Simulation summary

Within r²SCAN, a PtCu2Be9(111) slab (#115) is found to have a specific surface energy of 2.39 J m-2.
Within r2SCAN+rVV10, MgZr3Bi2 (#129) is found to have a total magnetic moment per atom of 0.00 μB per atom.
Within HSE, K2CuSbSe4 (#82) is found to have a total magnetic moment per atom of 0.00 μB per atom.
a CNS2F5(01-2) slab (#2) was studied in r2SCAN+rVV10, where its specific surface energy equals 0.11 J m-2.